Calculations on melt-quenched amorphous zirconium magnesium lanthanum oxide (Zr₀.₅₇Mg₀.₂₉La₀.₁₄O₁.₆₄) with r2SCAN+rVV10 (remark: a learned potential made the glass; this method failed its lab check; its conductivities tend to be low) yield an Allen-Feldman thermal conductivity at 300 K of 0.960 W/(m·K) and a thermal diffusivity at 300 K of 0.388 mm²/s. With DFT-HSE06, we obtain for a Pt_Al center in melt-quenched amorphous Al₂O₃ (remark: this method missed its lab check; a learned potential made the glass; only 2 of 6 sites gave a value) a standard deviation over sites of the vertical charge transition level above the VBM, charge -1 to -2 of 0.19 eV. With r2SCAN+rVV10, we obtain for melt-quenched amorphous Te-S-Ge (43 at.% S and 5 at.% Ge, balance Te) (remark: a learned potential made the glass; its conductivities tend to be high) a 300 K min. thermal conductivity (Cahill-Pohl) of 0.26 W/(m·K), a high-temperature minimum thermal conductivity (Cahill model) of 0.26 W/(m·K), a longitudinal speed of sound of 2.25 km s⁻¹ and a transverse sound velocity vt of 1.21 km s⁻¹. Calculations on melt-quenched amorphous SiBON (40.6 at.% Si, 2.1 at.% B, 2.9 at.% O and 54.4 at.% N) with r2SCAN+rVV10 (remark: a learned potential made the glass) yield a vibrational specific heat (harmonic, T = 500 K) of 0.964 kJ/(kg K) and a vibrational specific heat (harmonic, T = 600 K) of 1.04 kJ/(kg K). Calculations on melt-quenched amorphous InSe₄ with r2SCAN with HSE06's shift (remark: a learned potential made the glass) yield a refractive index at 1550 nm of 2.891. With r2SCAN+rVV10, we obtain for melt-quenched amorphous silicon zinc oxide (Si₀.₇₂Zn₀.₂₈O₁.₇₂) (remark: a learned potential made the glass) a 300 K min. thermal conductivity (Cahill-Pohl) of 0.95 W/(m·K), a high-temperature minimum thermal conductivity (Cahill model) of 1.1 W/(m·K), a longitudinal speed of sound of 5.17 km s⁻¹ and a transverse sound velocity vt of 3.06 km s⁻¹. With r2SCAN with HSE06's shift, we obtain for melt-quenched amorphous Se-Ge-As (28 at.% Ge and 15 at.% As, balance Se) (remark: a learned potential made the glass; this method failed a lab check: Tauc gap, between like materials) a calculated Tauc gap of 1.421 eV. Calculations on an In_La center in melt-quenched amorphous La₂O₃ (site average) with DFT-HSE06 (remark: this method failed its lab check; a learned potential made the glass) yield a (0/2-) CTL above the VBM of 3.24 eV and a (0/2-) CTL below the CBM of 1.49 eV. Calculations on electrons trapped by the film itself in amorphous AlN with DFT-HSE06 (remark: this method failed its lab check in oxides; a learned potential made the glass) yield a standard deviation of the thermodynamic transition level ε(0/-1) with respect to the VBM, over sites of 0.23 eV, a standard deviation of the thermodynamic transition level ε(-1/-2) with respect to the VBM, over sites of 0.43 eV and a standard deviation of the thermodynamic transition level ε(0/-2) with respect to the VBM, over sites of 0.26 eV. With r2SCAN+rVV10, we obtain for melt-quenched amorphous HfAlZrLaON (19.4 at.% Hf, 10.1 at.% Al, 5.8 at.% Zr, 3.5 at.% La, 42.3 at.% O and 19 at.% N) (remark: a learned potential made the glass) a 300 K min. thermal conductivity (Cahill-Pohl) of 0.98 W/(m·K), a high-temperature minimum thermal conductivity (Cahill model) of 1.1 W/(m·K), a longitudinal speed of sound of 5.22 km s⁻¹ and a transverse sound velocity vt of 2.79 km s⁻¹. Calculations on melt-quenched amorphous HZO (Hf:Zr = 56:44) with r2SCAN+rVV10 (remark: a learned potential made the glass; this method failed its lab check; its conductivities tend to be low) yield an Allen-Feldman thermal conductivity at 300 K of 0.899 W/(m·K) and a thermal diffusivity at 300 K of 0.353 mm²/s. Calculations on melt-quenched amorphous ITZO (Sn:Zn:In = 38:32:30) with DFT-r2SCAN (remark: a learned potential made the glass) yield a static relative permittivity εr of 15.459. Calculations on melt-quenched amorphous Sb-Se-Te (32 at.% Se and 28 at.% Te, balance Sb) with r2SCAN+rVV10 (remark: a learned potential made the glass) yield an electronic contribution to the dielectric constant of 15.1 and a total static dielectric constant of 45.4. Calculations on 53.8SnO2-17.5In2O3-21.2ZnO-7.5Ga2O3 glass (mol%) with r2SCAN+rVV10 (remark: a learned potential made the glass) yield a mass per unit volume of 6.388 g cm⁻³, a Young's modulus E of 113.229 GPa, a mean number of nearest neighbours around a cation of 5.327, a mean bond length of 2.063 Å and a formation energy per atom of -1.760 eV/atom. Calculations on a Fe_Mg center in melt-quenched amorphous CaMgSi₂O₆ (site average) with DFT-r2SCAN (remark: the same calculation in HSE06 failed its lab check; a learned potential made the glass) yield a (2+/+) CTL above the VBM of -0.26 eV, a (+/0) CTL above the VBM of 1.83 eV and a (0/-) CTL above the VBM of 4.15 eV. With r2SCAN+rVV10, we obtain for melt-quenched amorphous B-N-C (35 at.% N and 14 at.% C, balance B, 2.341 g/cm3) (remark: a learned potential made the glass) a 300 K min. thermal conductivity (Cahill-Pohl) of 1.8 W/(m·K), a high-temperature minimum thermal conductivity (Cahill model) of 3.2 W/(m·K), a longitudinal speed of sound of 11.0 km s⁻¹ and a transverse sound velocity vt of 6.38 km s⁻¹. With r2SCAN+rVV10, we obtain for amorphous Hf60Al25Sc15 oxynitride with 50% N (remark: a learned potential made the glass) a vibrational specific heat (harmonic, T = 100 K) of 0.124 kJ/(kg K), a vibrational specific heat (harmonic, T = 150 K) of 0.188 kJ/(kg K), a vibrational specific heat (harmonic, T = 200 K) of 0.241 kJ/(kg K), a vibrational specific heat (harmonic, T = 250 K) of 0.282 kJ/(kg K), a vibrational specific heat (harmonic, T = 300 K) of 0.313 kJ/(kg K) and a vibrational specific heat (harmonic, T = 400 K) of 0.353 kJ/(kg K). Calculations on interstitial Fe in amorphous Si2N2O with DFT-HSE06 (remark: this method missed its lab check in oxides; a learned potential made the glass; often inside a band) yield a standard deviation over sites of the vertical charge transition level above the VBM, charge +1 to +2 of 0.61 eV. With DFT-HSE06, we obtain for Cl on O's site in amorphous TeO2 (mean over sites, Fermi level at the valence band's top, against Cl2 molecules and O2 molecules) (remark: this method failed its lab check; a learned potential made the glass) a formation energy E^f[X^q] at q = +1 of -0.54 eV and a formation energy E^f[X^q] at q = 0 of 2.20 eV. With DFT-r2SCAN, we obtain for melt-quenched amorphous lanthanum hafnium titanium oxide (La₀.₄₁Hf₀.₃₆Ti₀.₂₃O₁.₇₉₅) (remark: a learned potential made the glass) a static relative permittivity εr of 21.106. With DFT-r2SCAN, we obtain for a-Co-P-Nb-B (16 at.% P, 15 at.% Nb and 12 at.% B, balance Co) (remark: a learned potential made the glass) a vibrational specific heat (harmonic, T = 100 K) of 0.210 kJ/(kg K), a vibrational specific heat (harmonic, T = 150 K) of 0.296 kJ/(kg K), a vibrational specific heat (harmonic, T = 200 K) of 0.349 kJ/(kg K), a vibrational specific heat (harmonic, T = 250 K) of 0.381 kJ/(kg K), a vibrational specific heat (harmonic, T = 300 K) of 0.402 kJ/(kg K) and a vibrational specific heat (harmonic, T = 400 K) of 0.426 kJ/(kg K). With r2SCAN+rVV10, we obtain for amorphous Si72Li28 oxide (remark: a learned potential made the glass) a Born effective charge averaged over Li atoms of 1.05 e, a Born effective charge averaged over O atoms of -1.62 e and a Born effective charge averaged over Si atoms of 3.15 e. With r2SCAN+rVV10, we obtain for melt-quenched amorphous S-Se-As (10 at.% Se and 5 at.% As, balance S) (remark: a learned potential made the glass) a volumetric mass density of 2.32 g cm⁻³. Calculations on melt-quenched amorphous Se-Sb-Si-Ge (25 at.% Sb, 20 at.% Si and 13 at.% Ge, balance Se) with r2SCAN+rVV10 (remark: a learned potential made the glass) yield a volumetric mass density of 4.38 g cm⁻³.